Calculated properties

According to DFT-HSE06, a Fe_Mo center in 3R-MoS2 (R3m) has a distance from the Fe atom to its nearest neighbour, S (charge 0) of 2.42 Å, a displacement of the Fe atom from the lattice site (charge 0) of 0.01 Å, a distance from the Fe atom to its nearest neighbour, S (charge -1) of 2.42 Å, a displacement of the Fe atom from the lattice site (charge -1) of 0.06 Å, a distance from the Fe atom to its nearest neighbour, S (charge -3) of 2.41 Å and a displacement of the Fe atom from the lattice site (charge -3) of 0.01 Å.
According to DD-RSH-CAM, Fe on Cd's site in wurtzite CdS (P63mc) has a distance from the Fe atom to its nearest neighbour, S (charge +1) of 2.34 Å, a displacement of the Fe atom from the lattice site (charge +1) of 0.01 Å, a distance from the Fe atom to its nearest neighbour, S (charge 0) of 2.42 Å and a displacement of the Fe atom from the lattice site (charge 0) of 0.01 Å.
At the DFT-HSE06 level, Fe on W's site beside an adatom of H in free-standing monolayer 2H-WS2 (remark: such sites, shapes and spins missed their lab check) shows a distance from the Fe atom to its nearest neighbour, S (charge -2) of 2.37 Å, a Bader charge of the Fe atom (charge -2) of 1.19 e, a distance from the H atom to its nearest neighbour, S (charge -2) of 1.35 Å, a height of the H atom above the sheet's outer atomic plane (charge -2) of 1.09 Å and a Bader charge of the H atom (charge -2) of 0.00 e.